Calculated properties

- gas-phase dissociative ionization e⁻ + BH3(NHMe2) → BH2(NHMe2) + H⁺ + 2 e⁻: ωB97M-V//ωB97X-D3(BJ) (remark: not checked against measurements) 0 K thermochemical threshold energy 17.82 eV
- gaseous AsH(NH2), name: amidohydridoarsenic: ωB97M-V without VV10//ωB97X-D3(BJ) dipole moment 1.32 D
- reaction Nb(CH3O)5(g) + 2 SiH3N(CH3)2(g) → NbSi2(s) + 2 CH3NCH2(g) + 5 CO(g) + 23/2 H2(g): rev-vdW-DF2 (remark: this method missed its lab check, putting depositions too far uphill) ΔE_rxn (electronic) 12.17 eV, Gibbs free energy of reaction at 200 °C and 1 bar partial pressure of each gas 0.43 eV, Gibbs free energy of reaction at 300 °C and 1 bar partial pressure of each gas -1.53 eV, Gibbs free energy of reaction at 400 °C and 1 bar partial pressure of each gas -3.51 eV
- pristine Mo(110), O atom (in OH; bonded to H, and to 3 Mo of the surface) of reacted H2O (split into OH (on Mo) and H (on Mo)), adsorbed at a surface density of 0.89 × 10¹⁴ per cm²: PBEsol ΔSCF on r²SCAN+rVV10 geometries (remark: other products may be lower) binding energy Eb of the oxygen 1s level with respect to the Fermi energy after calibration to one experimental line 532.51 eV
- c-BN, Ge_B, q = +1, defect density 1×10²⁰ cm⁻³, without phonon-carrier scattering: PBEsol (partly with r²SCAN force constants) + T-matrix and Boltzmann transport (remark: the same calculation in r2SCAN missed its lab check on dopants that give free carriers; from a small supercell, whose images affect the defect strongly) lattice thermal conductivity at room temperature with defect scattering from the mass difference only 364 W/m-K
- water-induced Si–Ge bond scission in aqueous SiH(GeH₃)(SiH₃)-GeH₃ (a molecular model of SiGe), extra explicit H2O: 3, medium: pure water, mechanism: associative: PBE0-D3(BJ)/SMD//B3LYP-D4 (remark: this method missed its lab check; rough, as its top isn't a saddle; ωB97M-V's barriers for Ge and SiGe are far above those from measured etch rates) free energy of activation ΔG_act (25 °C, max. rise from reactants or any prior minimum) 124.1 kJ/mol, log10 of the Eyring rate constant per bond (s⁻¹) in pure water at 25 °C -9.0
- reaction [Cr(H₂O)₆]³⁺ + HO₂⁻ ⇌ [Cr(HO₂)(H₂O)₅]²⁺ + H₂O in aqueous solution, ligand, in any protonation state: peroxide: PBE0-D3(BJ)/SMD//B3LYP-D4 with no outer waters (remark: the same calculation in ωB97M-V/SMD missed its lab check; the method's mean absolute error on like measurements is 8.8 log units) log stability constant (log₁₀ K) at 25 °C 23.8
- bare Ir(111) surface, reaction WCl5 → WCl4* + Cl* (dissociative adsorption), 1.02 nm² supercell: r²SCAN+rVV10 net Bader charge of the reacting W atom at the saddle point 1.81 e, net Bader charge of the reacting Cl atom at the saddle point -0.41 e
- amorphous In-Ga-Zn-O (In:Ga:Zn = 2:1:2), O atom (neighbours Zn at 1.97 Å (which has 4 O), In at 2.11 Å (6 O), In at 2.22 Å (5 O), In at 2.34 Å (6 O); 2.72 Å from the defect) at an O vacancy holding one H (charge +1; as H on metal; the missing O was bonded to 2 In and 2 Zn; nearest metals Zn at 1.8 Å, Zn at 1.9 Å, In at 2.2 Å, In at 2.6 Å and Ga at 3.4 Å): HSE06 on r²SCAN geometries (remark: such values missed their lab check; a learned potential made the glass; the sign means little, as η is near 1) C_Q(¹⁷O) -1.78 MHz, EFG asymmetry parameter η 0.79
- interstitial H near the interface of SiO2 on the polar faces of GaN, 3.9 Å into the amorphous SiO2 from interface 2, the N face, (000-1), of GaN against SiO2, bonded to 1 O at charge +1, bonded to 1 Ga at charge -1, Fermi level at the VBM of GaN, against H2 molecules: HISS (remark: one site in one model; probably a metastable form; not checked against measurements) formation energy of the defect with charge q = 0 2.27 eV, formation energy of the defect with charge q = -1 3.95 eV
- isolated slab with 5 metal-atom layers built from bulk ferroelectric Pca21 HfO₂ in the (111) orientation, P ∥ c, 1 × (O → 2 Cl) per face, 45 Å² cell: one-shot HSE06 on r²SCAN+rVV10 orbitals and geometries (remark: this method missed its lab check; the k-mesh can miss a band edge) bulk-referenced ionization potential of the positively polarized surface 7.90 eV, bulk-referenced ionization potential of the negatively polarized surface 9.95 eV
- GaMe3 adsorbed on bare Ta(110), undissociated, 0.81 molecules/nm²: rev-vdW-DF2 (remark: at best metastable, as a reacted form is lower in r2SCAN+rVV10) shortest bond from adsorbate Ga to surface Ta 2.76 Å
- amorphous InGaZnO4 of low density (5.24 g/cm³), O atom (bonded to 2 Ga and 1 Zn; 2.82 Å from the defect) at an O vacancy (charge +2; the missing O was bonded to 2 Ga and 1 Zn; nearest metals Ga at 2.2 Å, Zn at 2.3 Å, Ga at 2.6 Å, Zn at 3.0 Å and Ga at 3.3 Å): LAK on r²SCAN geometries (remark: such values missed their lab check; a learned potential made the glass; the structure isn't a minimum in HSE06; includes a lasting rearrangement of the glass) C_Q(¹⁷O) 5.22 MHz
- NH₃ adsorbed on Si(111)-(1×1)-Cl with monolayer Cl termination of the top Si atoms, undissociated, 0.87 molecules/nm²: r²SCAN+rVV10 (remark: not checked against measurements) adsorption energy (negative if bound) -0.13 eV
- fcc Rh(322) with a flat, clean surface, primitive surface cell: LAK + Boltzmann transport (remark: the same calculation in r2SCAN missed its lab check) 1 - p (0 for a specular surface) 0.833, surface-scattering contribution to the resistivity–thickness product per surface, thick-film limit, averaged over current directions 4.52 μΩ cm nm, thickness-normalised excess resistivity Δρ·d for one surface of a thick film, current in the [011̄] direction 4.03 μΩ cm nm, thickness-normalised excess resistivity Δρ·d for one surface of a thick film, current in the [43̄3̄] direction 5.00 μΩ cm nm, 1 - p, unrelaxed (0 for a specular surface) 0.804, resistivity increase due to surface scattering times film thickness, per surface, for thick films with specularity set to zero 5.42 μΩ cm nm
- Sc5Cl8 [C2/m]: rev-vdW-DF2 (remark: not checked against measurements; has imaginary modes; open d shells are described poorly without a U) heat of formation -1.96 eV atom⁻¹